{"formula": "In0.5625Ga0.4375As/In0.75Al0.25As0.75Sb0.25 on In0.625Al0.375As(001)", "xc": "HSE06 + SOC", "conduction-band edge of the second layer above that of the first layer [eV]": 0.261, "valence-band edge of the first layer above that of the second layer [eV]": -0.224, "calculated energy gap of the first layer [eV]": 0.540, "calculated energy gap of the second layer [eV]": 0.577}
{"formula": "cubic ZnS (100)/tetragonal HfO2 (001), fit 2", "xc": "r2SCAN+rVV10", "work of separation [J m⁻²]": 0.462, "minimum atom–atom distance between film and substrate [Å]": 2.03, "interfacial dipole shift [eV]": 0.531}
{"formula": "YSi (010)/Cu (100), fit 3", "xc": "r2SCAN+rVV10", "work of separation [J m⁻²]": 2.20, "minimum atom–atom distance between film and substrate [Å]": 2.56, "Φ(film) − Φ(substrate) [eV]": -2.13}
{"formula": "CdHf gate on a-HfO2", "xc": "r2SCAN", "remark": "a learned potential made the glass; this method failed a lab check: effective work function on HfO₂", "effective work function (EWF) [eV]": 3.55}